Computed values

HISS run on Zr2InAl [P4/mmm], (110) surface, 6.5 Å film finished: DOS within ~0.2 eV of EF = 0.628 states/eV per atom
HSE run on In4CuY5 [P4/mmm] finished: DOS within ~0.2 eV of EF = 0.497 states/eV per atom